| Compound | Case | Theory | Remark | Energy threshold for recoil-induced ejection (E_thr) [eV] | Ratio of threshold recoil energy to frozen-atom removal energy |
|---|---|---|---|---|---|
| Si(111), with one H on each top Si atom, then modified (H replaced by Br: 5.2 per nm²) | recoil ejection of Br from the surface, kick along the outward normal to the Br atom, which has 1 Br-Si bond to the surface and is outermost, 1.15 nm² cell at 0 K | r²SCAN molecular dynamics | this method missed its lab check on differences between elements' cohesive energies | 4.65 | 1.31 |